Crystal	Space group	System	Method	Remark	Result
tetragonal ZrNi<sub>2</sub>Cd<sub>5</sub>	#139	-	AM05	-	density of states within about 0.2 eV of the Fermi energy 0.527 states/eV per atom
orthorhombic Au<sub>6</sub>InSb	#25	+1.5% uniaxial strain parallel to [100]	r²SCAN	-	mean atomic volume 19.0 Å^3/atom
orthorhombic Be<sub>2</sub>HgSSe<sub>2</sub>	#36	-	HSE	-	ΔH<sub>f</sub> -0.73 eV per atom
orthorhombic V<sub>3</sub>Cr<sub>3</sub>Ge<sub>2</sub>	#25	applied [010]–[001] shear of +1.5%	PET-OMat-S (machine-learned potential)	-	strain energy 0.995 meV per atom; stress in shear 1.620 GPa
cubic Co<sub>8</sub>Fe<sub>4</sub>GaSi<sub>3</sub>	#221	-	r²SCAN	-	magnetic moment per atom 1.44 Bohr magnetons per atom
Gd4Ru7Ge6	Im-3m	-	PBE+U	-	theoretical E<sub>g</sub> sampled on the k-grid (possibly larger than the full-zone gap, set to 0 when less than 0.1 eV) 0.00 eV
orthorhombic K<sub>2</sub>SnAs<sub>2</sub>	#72	-	HSE	-	a 7.311 Å; unit-cell edge length b 13.47 Å; lattice constant c 6.948 Å; calculated density 3.365 g cm⁻³; average nearest-neighbor distance 2.930 Å; minimum first-shell distance around K 3.381 Å
In4GeSb2Se	I-42m	-	r²SCAN	-	c<sub>44</sub> 28.39 GPa; VRH Poisson's ratio 0.292; aggregate compressional wave velocity V<sub>P</sub> 3.680 km s⁻¹; polycrystalline transverse sound velocity 1.996 km s⁻¹; Debye temperature Θ<sub>D</sub> from the average sound velocity 207.8 K
tetragonal La<sub>3</sub>Si<sub>2</sub>C<sub>2</sub>	#139	-	DFT-LDA	-	mean atomic volume 20.3 Å^3/atom
hexagonal InCuAl<sub>2</sub>O<sub>4</sub>	#187	-	r²SCAN	-	mean atomic volume 10.8 Å^3/atom
tetragonal KMn<sub>2</sub>S<sub>2</sub>	#139	-	PBEsol+SOC	doubtful: the result may owe much to the strain of another method's geometry	magnetic moment per atom 0.67 Bohr magnetons per atom
monoclinic BaPb<sub>2</sub>Ag<sub>3</sub>O<sub>6</sub>	#12	-	GGA-PBEsol	-	bulk modulus B 79 GPa